With HSE06, we obtain for substitutional La on the Ti site in MoSi2-type Ti₂Pd [I4/mmm] (1 in every 18 substituted) a substitution energy of 2.04 eV.

With optB88-vdW, we obtain for Cr substituting for Cu in CuAuF5 [C2/c] (1 in 4) (remark: doubtful: it includes the strain energy of another functional's geometry) a substitution energy of -5.00 eV.

With PET-OMAD-S (machine-learned potential), we obtain for In substituting for Ga (11-fold site) in YZnGa5 [P4/mmm] (1 in 20) a substitution energy of 0.21 eV.

Calculations on substitutional Zn on the Cu site in SrCuAs [P6₃/mmc] (1 in every 8 substituted) with r2SCAN+rVV10 yield a substitution energy of 0.48 eV.

Calculations on substitutional Hf on the Sc site (12-fold site) in Sc₆ZnTe₂ [P6̄2m] (1 in every 18 substituted) with PET-OMat-S (machine-learned potential) yield a substitution energy of 0.37 eV.

Calculations on Sb substituting for As in Pa3As4 [I-43d] (1 in 16) with PBEsol yield a substitution energy of 1.16 eV.

With PBEsol, we obtain for substitutional Er on the La site in orthorhombic lanthanum gallium oxide (1 in every 8 substituted) (remark: doubtful) a substitution energy of 0.73 eV.

With r2SCAN, we obtain for Sn substituting for Si in Y4SiAsS2 [P2/m] (1 in 4) a substitution energy of 0.66 eV.

With mBEEF, we obtain for substitutional Cd on the Ag site (12-fold site) in Ag₃Cu₄ [I4/mmm] (1 in every 15 substituted) (remark: doubtful: it includes the strain energy of another functional's geometry) a substitution energy of -0.22 eV.

With r2SCAN+rVV10, we obtain for substitutional Ti on the Si site in gamma-dinickel orthosilicate (1 in every 4 substituted) a substitution energy of -0.90 eV.

Calculations on substitutional As on the O site in delafossite copper aluminum dioxide [R3̄m] (1 in every 14 substituted) with r2SCAN yield a substitution energy of 8.92 eV.

With r2SCAN, we obtain for Zr substituting for In in ZnInAlTe4 [I-4] (1 in 5) a substitution energy of 0.10 eV.

Calculations on substitutional K on the Rb site in RbHS (rubidium bisulfide) [R3m] (1 in every 12 substituted) with PET-MAD-S 1.6+D3(BJ) (machine-learned potential) yield a substitution energy of -0.01 eV.

Calculations on substitutional Pb on the Cr site in A15 Cr₃Ge (1 in every 24 substituted) with PBEsol yield a substitution energy of 5.26 eV.

With SevenNet-l3i5 (machine-learned potential), we obtain for substitutional Pd on the Pt site in Sr₅PtAg₂ [P1̄] (1 in every 4 substituted) a substitution energy of 0.66 eV.

Calculations on As substituting for S (next to 2 Al) in AcAlS3 [C2/m] (1 in 18) with HSE06 (remark: doubtful: it includes the strain energy of another functional's geometry) yield a substitution energy of 2.80 eV.